Within HSE06 on r2SCAN geometries, a Zn atom (bonded to 4 O; 3.48 Å from the defect) at an O vacancy (charge +2; the missing O was bonded to 1 In, 2 Ga and 1 Zn; nearest metals In at 2.4 Å, Ga at 2.5 Å, Zn at 2.5 Å, Ga at 2.7 Å and Ga at 3.3 Å) in a-InGaZnO<sub>4</sub> (low density, 5.53 g/cc) (remark: such values missed their lab check; a learned potential made the glass) is found to have a ⁶⁷Zn quadrupolar coupling constant C_Q of 30.6 MHz.